crystal	symmetry	theory	density of states within about 0.2 eV of the Fermi energy [states/eV per atom]	polycrystalline shear modulus in the Voigt-Reuss-Hill approximation [GPa]	VRH-averaged elastic modulus E [GPa]	c11 [GPa]	c12 [GPa]	c44 [GPa]
V2MoFe	Fm-3m	GGA-PBEsol	0.545	117.0	303.5	473.7	135.9	91.23